[DFT-r2SCAN] MgZn3Se4 in P-43m, Pd on Zn's site, an ordered alloy (remark: this charge state isn't settled): nearest-neighbour Pd–Se distance, charge state +1 = 2.50 Å, Pd dopant offset from the lattice site at q = +1 = 0.01 Å